{"compound": "C3Hf5Nb", "space_group": "P31m, trigonal", "method": "PET-OMat-S (machine-learned potential)", "ΔEf [eV per atom]": -0.66}
{"compound": "(100) Ba4BiI5 surface", "space_group": "Immm, orthorhombic", "system": "film thickness 10.3 Å", "method": "r2SCAN", "theoretical band gap [eV]": 1.12}
{"compound": "Al3As7Ga3In", "space_group": "Cm, monoclinic", "system": "neutral missing As atom (site 3 of 7), 42 atoms/cell", "method": "r2SCAN", "average nearest-neighbor outward relaxation at the defect site [angstrom]": -0.226, "maximum displacement of a host atom from its unrelaxed position [angstrom]": 0.576}
{"compound": "quadruple perovskite CaO12Pd3V4", "system": "substitutional Ga on the vanadium site, 1 out of 8", "method": "PBEsol", "substitution energy E_sub [eV]": 1.94}
{"compound": "cadmium pyrotantalate", "space_group": "C2/m, monoclinic", "method": "PBEsol", "ΔEf [eV per atom]": -2.23}
{"compound": "Al12Cr", "system": "(001)-oriented film, around 8 Å in thickness", "method": "HSEsol", "spin polarization near EF [%]": 30.13, "max. atomic spin moment ms [Bohr magnetons]": 2.894}
{"compound": "strontium orthostannate", "space_group": "P42/ncm, tetragonal", "system": "substitutional Hf on the Sn site, 1 out of 4", "method": "MACE-MPA-0 (machine-learned potential)", "substitution energy E_sub [eV]": -5.83}
{"compound": "Mg4PtSi2", "space_group": "R-3m, rhombohedral", "system": "substitutional Zn on the Pt site, 1 out of 4", "method": "r2SCAN", "a [angstrom]": 4.410, "c lattice constant [angstrom]": 25.20, "⟨dNN⟩ (dopant site, 2-fold coordination) [angstrom]": 2.327, "relative change in volume per atom [%]": 0.350}
{"compound": "TaNbCo", "space_group": "Fmmm", "method": "PBEsol", "ΔEf [eV per atom]": -0.23}
{"compound": "K4O12Zr5", "space_group": "P-3m1, trigonal", "method": "HISS", "theoretical largest gap near EF [eV]": 5.386, "theoretical energy separation between the highest filled and lowest empty states [eV]": 5.386}
{"compound": "(001) barium stannate surface", "space_group": "C2/c, monoclinic", "system": "film thickness 11.0 Å", "method": "PBEsol", "theoretical direct gap Eg,dir [eV]": 1.920, "expt.": "bulk BaSnO3 (cubic perovskite, Pm-3m): smallest direct gap 3.5 eV (approximate)"}
{"compound": "(110) AuInMg surface", "space_group": "F-43m, cubic", "system": "film thickness 4.5 Å", "method": "PBEsol", "E_vac − EF [eV]": 3.96}